Computed values

## Mo1 W7 (Im-3m, cubic)
r2SCAN meta-GGA results
ωp: 7.48 eV
Fermi-surface rms average of vF: 9.38 ×10⁵ m/s
bulk resistivity × electron mean free path: 8.76 ×10⁻¹⁶ Ω m²

## Ag3 Ti1 (P4/nmm, tetragonal)
r2SCAN meta-GGA results
ωp: 5.25 eV
Fermi-surface rms average of vF: 7.59 ×10⁵ m/s
bulk resistivity × electron mean free path: 14.7 ×10⁻¹⁶ Ω m²
smallest principal plasma frequency: 4.59 eV
maximum Drude plasma frequency: 5.55 eV
resistivity scaling figure of merit ρλ for the best axis: 13.8 ×10⁻¹⁶ Ω m²

## B1 Nb1 V2 (Cmcm, orthorhombic)
r2SCAN meta-GGA results
ωp: 3.52 eV
Fermi-surface rms average of vF: 2.96 ×10⁵ m/s
bulk resistivity × electron mean free path: 12.7 ×10⁻¹⁶ Ω m²
smallest principal plasma frequency: 2.60 eV
maximum Drude plasma frequency: 4.08 eV
resistivity scaling figure of merit ρλ for the best axis: 9.41 ×10⁻¹⁶ Ω m²

## Hf2 Mo1 Zn2 (Cmmm, orthorhombic)
r2SCAN meta-GGA results
ωp: 4.50 eV
Fermi-surface rms average of vF: 4.33 ×10⁵ m/s
bulk resistivity × electron mean free path: 11.4 ×10⁻¹⁶ Ω m²
smallest principal plasma frequency: 2.55 eV
maximum Drude plasma frequency: 5.64 eV
resistivity scaling figure of merit ρλ for the best axis: 7.68 ×10⁻¹⁶ Ω m²

## Sc3Ni8Ga (R3m)
r2SCAN meta-GGA results
ωp: 2.96 eV
Fermi-surface rms average of vF: 2.26 ×10⁵ m/s
bulk resistivity × electron mean free path: 13.4 ×10⁻¹⁶ Ω m²
smallest principal plasma frequency: 2.69 eV
maximum Drude plasma frequency: 3.09 eV
resistivity scaling figure of merit ρλ for the best axis: 12.4 ×10⁻¹⁶ Ω m²

## Co1 La6 Ni1 Sn2 (I4/mmm, tetragonal)
r2SCAN meta-GGA results
ωp: 2.25 eV
Fermi-surface rms average of vF: 3.51 ×10⁵ m/s
bulk resistivity × electron mean free path: 35.6 ×10⁻¹⁶ Ω m²
smallest principal plasma frequency: 2.00 eV
maximum Drude plasma frequency: 2.37 eV
resistivity scaling figure of merit ρλ for the best axis: 32.4 ×10⁻¹⁶ Ω m²

## A-site-ordered BaYMn2O6 (C2/m, monoclinic)
r2SCAN+U results
ωp: 3.07 eV
Fermi-surface rms average of vF: 5.77 ×10⁵ m/s
bulk resistivity × electron mean free path: 31.5 ×10⁻¹⁶ Ω m²
smallest principal plasma frequency: 2.78 eV
maximum Drude plasma frequency: 3.40 eV
resistivity scaling figure of merit ρλ for the best axis: 29.1 ×10⁻¹⁶ Ω m²

## CuMnSnS4 (Imma)
r2SCAN meta-GGA results
ωp: 1.81 eV
Fermi-surface rms average of vF: 2.92 ×10⁵ m/s
bulk resistivity × electron mean free path: 46.4 ×10⁻¹⁶ Ω m²
smallest principal plasma frequency: 1.54 eV
maximum Drude plasma frequency: 2.02 eV
resistivity scaling figure of merit ρλ for the best axis: 37.7 ×10⁻¹⁶ Ω m²

## Zr3CoGa (C2/m)
r2SCAN meta-GGA results
ωp: 2.09 eV
Fermi-surface rms average of vF: 1.87 ×10⁵ m/s
bulk resistivity × electron mean free path: 23.5 ×10⁻¹⁶ Ω m²
smallest principal plasma frequency: 2.00 eV
maximum Drude plasma frequency: 2.13 eV
resistivity scaling figure of merit ρλ for the best axis: 22.4 ×10⁻¹⁶ Ω m²

## Bi4 Ga1 Pd15 (P4/mmm, tetragonal)
r2SCAN meta-GGA results
ωp: 3.18 eV
Fermi-surface rms average of vF: 3.21 ×10⁵ m/s
bulk resistivity × electron mean free path: 18.2 ×10⁻¹⁶ Ω m²
smallest principal plasma frequency: 2.40 eV
maximum Drude plasma frequency: 3.51 eV
resistivity scaling figure of merit ρλ for the best axis: 14.9 ×10⁻¹⁶ Ω m²

## Fe3 Sn1 (Pmmn, orthorhombic)
r2SCAN meta-GGA results
ωp: 5.10 eV
Fermi-surface rms average of vF: 5.56 ×10⁵ m/s
bulk resistivity × electron mean free path: 13.9 ×10⁻¹⁶ Ω m²
smallest principal plasma frequency: 4.75 eV
maximum Drude plasma frequency: 5.57 eV
resistivity scaling figure of merit ρλ for the best axis: 11.6 ×10⁻¹⁶ Ω m²

## Ag6Au2Al (C2/m)
r2SCAN meta-GGA results
ωp: 6.85 eV
Fermi-surface rms average of vF: 11.0 ×10⁵ m/s
bulk resistivity × electron mean free path: 12.2 ×10⁻¹⁶ Ω m²
smallest principal plasma frequency: 6.62 eV
maximum Drude plasma frequency: 6.97 eV
resistivity scaling figure of merit ρλ for the best axis: 10.9 ×10⁻¹⁶ Ω m²